Simulation summary

According to HSE06, interstitial In near the interface of amorphous HfO2 on amorphous InGaZn4O7 (2.7 Å into the amorphous HfO2 from interface 1, bonded to 5 O at charge +3, bonded to 2 Hf + 3 O at charge +1) (remark: one site in one model; shallow levels aren't counted) has a stable charge across the gap of amorphous InGaZn4O7 of 3 e.